Calculated properties

ordered Hf₀.₅Ti₀.₅N (No. 12) was studied in PET-MAD-S 1.6 (machine-learned potential) (remark: without LO-TO splitting), where its highest optical phonon frequency at Γ equals 603 cm-1. W₂AlN (No. 194) was studied in DFT (PBEsol) (remark: without LO-TO splitting), where its highest optical phonon frequency at Γ equals 610 cm-1.